DFT results

formula; space group; case; method; calculated maximum gap around the Fermi energy [eV]; calculated occupied-unoccupied gap [eV]
Zn4STe3; Amm2, #38; neutral antisite tellurium on the zinc sublattice (next to 1 S and 3 Te), supercell of 32 atoms; hybrid DFT (HSE06); 1.308; 1.308